* thermal ALD of Pt on Pt(111) from PtF6, then CH3OH, doses: 10 Pa for 2 s then 100 Pa for 10 s, with 5 s purges: a mean-field microkinetic model on r²SCAN+rVV10//rev-vdW-DF2 (worse than guessing on published processes) (remark: this model missed its lab check; depends on steps whose barriers are unknown; self-limited growth; the outcome rests on a by-product's vapour pressure, which is very unsure) net Pt growth per cycle at 200 °C 3.1 atoms/nm²